Simulation summary

According to DD-r2SCANH with spin-orbit coupling, AlInN2 (No. 115) has a bandgap difference (lowest direct − fundamental, DD-r2SCANH) of 0.00 eV.
According to DD-r2SCANH with spin-orbit coupling, Cs2HgSnTe4 (P4/nbm) has a bandgap difference (lowest direct − fundamental, DD-r2SCANH) of 0.11 eV.
According to DD-r2SCANH with spin-orbit coupling, BaZn2P2 (P-3m1) has a bandgap difference (lowest direct − fundamental, DD-r2SCANH) of 0.32 eV.
According to DD-r2SCANH with spin-orbit coupling, SiAs4S4 (I-4) has a bandgap difference (lowest direct − fundamental, DD-r2SCANH) of 0.34 eV.
At the DD-r2SCANH with spin-orbit coupling level, CsIO3 (No. 31) shows a bandgap difference (lowest direct − fundamental, DD-r2SCANH) of 0.00 eV.
According to DD-r2SCANH with spin-orbit coupling, In2Zn4As3I5 (No. 35) has a bandgap difference (lowest direct − fundamental, DD-r2SCANH) of 0.00 eV.
At the DD-r2SCANH with spin-orbit coupling level, ZnAg2I4 (No. 227) shows a bandgap difference (lowest direct − fundamental, DD-r2SCANH) of 0.00 eV.
At the DD-r2SCANH with spin-orbit coupling level, Be4MgSe5 (No. 82) shows a bandgap difference (lowest direct − fundamental, DD-r2SCANH) of 0.56 eV.
At the DD-r2SCANH level, MgP2 (No. 33) shows a bandgap difference (lowest direct − fundamental, DD-r2SCANH) of 0.26 eV.
According to DD-r2SCANH with spin-orbit coupling, ZnHgCuAgBr6 (No. 5) has a bandgap difference (lowest direct − fundamental, DD-r2SCANH) of 0.00 eV.
According to DD-r2SCANH with spin-orbit coupling, BiSrKTeO6 (No. 2) has a bandgap difference (lowest direct − fundamental, DD-r2SCANH) of 1.10 eV.
At the DD-r2SCANH level, Al2MgO4 spinel shows a bandgap difference (lowest direct − fundamental, DD-r2SCANH) of 0.01 eV.